HSE predicts that a (110) slab of ordered Ba₀.₅Ca₀.₅Au (space group P4/mmm) (5.3 Å film) has an E_vac − E_F of 2.35 eV.
LDA gives the (110) surface of Zr2Ni2In (space group Cmmm) (3.8 Å film) an E_vac − E_F of 3.85 eV.
optB88-vdW predicts that a (110) slab of ScZrIrAg (space group F-43m) (7.0 Å film) has an E_vac − E_F of 4.10 eV.
LDA predicts that a (10-10) slab of CaVGe₃ (space group P6₃/mmc) (5.3 Å film) has an E_vac − E_F of 4.04 eV.
HSE predicts that the (100) surface of Rh3Pt7 (space group C2/m) (20.6 Å film) has an E_vac − E_F of 4.87 eV.
MS-PBEl predicts that a (010) slab of MoSi₃C₄ (space group Cm) (7.7 Å film) has an E_vac − E_F of 4.39 eV.
HSE gives the (010) surface of V2CuGa (space group P21/m) (9.4 Å film) an E_vac − E_F of 3.79 eV.
rVV10 gives a freestanding sheet of aluminium selenide (space group P3m1) (3 layers) (remark: doubtful) an E_vac − E_F of 6.48 eV.
HSE gives the (10-10) surface of Mg2Ni3In (space group P63/mmc) (8.8 Å film) an E_vac − E_F of 3.80 eV.
HSE gives the (100) surface of YNi2Al2 (space group I4/mmm) (3.9 Å film) an E_vac − E_F of 4.01 eV.
BEEF-vdW predicts that a (110) slab of Mg₃AuZn₂ (space group P4/mmm) (4.7 Å film) has an E_vac − E_F of 4.10 eV.
TASK predicts that a (110)-oriented slab of MgZrNi₂ (about 9 Å thick, with In for the outermost Mg) has an E_vac − E_F of 3.62 eV.
GGA-PBEsol gives the (001) surface of Cu4MnSe4 (space group I-42m) (11.1 Å film) an E_vac − E_F of 4.35 eV.
r²SCAN predicts that a (110) slab of Mg₂NbIr (space group F-43m) (13.5 Å film) has an E_vac − E_F of 3.88 eV.
GGA-PBEsol predicts that a (110) slab of VMnFeCo (space group F-43m) (4.0 Å film) (remark: doubtful) has an E_vac − E_F of 4.70 eV.
r²SCAN+rVV10 predicts that a (10-11) slab of Cu₂Ni₃Ge₂ (space group R-3m) (10.1 Å film) has an E_vac − E_F of 4.92 eV.
HSE predicts that the (11-20) surface of AgZnGa (space group P3m1) (5.8 Å film) (remark: doubtful) has an E_vac − E_F of 4.00 eV.
GGA-PBEsol gives the (001) surface of PbNbF6 (space group Fm-3m) (8.8 Å film) an E_vac − E_F of 3.22 eV.
r²SCAN+D3(BJ)-ATM gives a (100) slab of LaPdSi (space group I4₁md) (8.5 Å film) an E_vac − E_F of 3.25 eV.
HISS predicts that a (11-20) slab of Nb₄W₂Mo₃ (space group P-3m1) (4.5 Å film) has an E_vac − E_F of 4.54 eV.
HISS+SOC predicts that a (100) slab of IrRhNi₂ (space group I-4m2) (3.6 Å film) has an E_vac − E_F of 5.05 eV.
GGA-PBEsol predicts that a (10-11) slab of Pd₄Ag (space group R-3m) (9.5 Å film) has an E_vac − E_F of 4.98 eV.
HSE gives the (110) surface of Mg2Rh3In (space group P4/mmm) (8.9 Å film) an E_vac − E_F of 4.36 eV.
GGA-PBEsol gives a (001)-oriented slab of Ni₅SnAs₂ (about 11 Å thick (on the ordered crystal's own axes)) an E_vac − E_F of 4.97 eV.
optB88-vdW predicts that a (100) slab of La₄HfAs₅ (space group I4) (4.7 Å film) has an E_vac − E_F of 3.01 eV.
LDA gives a (101) slab of SrRhGa (space group P4/nmm) (11.2 Å film) an E_vac − E_F of 3.42 eV.
HISS predicts that the (110) surface of LaScAgGa (space group F-43m) (7.6 Å film) has an E_vac − E_F of 3.43 eV.
HSE predicts that a (100) slab of Y₂CuTe (space group Cmcm) (8.1 Å film) has an E_vac − E_F of 3.30 eV.
HISS+SOC gives a (110) slab of HgSnBi₂ (space group Fm-3m) (8.1 Å film) an E_vac − E_F of 4.16 eV.
SG4 gives a freestanding sheet of ScGe₂Sb₃Te₈ (space group Cm) (2 layers) (remark: doubtful) an E_vac − E_F of 4.38 eV.
GGA-PBEsol gives a (001)-oriented slab of ScPdGa (about 8 Å thick, with Si for the outermost Ga) an E_vac − E_F of 4.47 eV.
GGA-PBEsol predicts that a (11-20) slab of VGaO₂ (space group R-3m) (8.3 Å film) has an E_vac − E_F of 3.93 eV.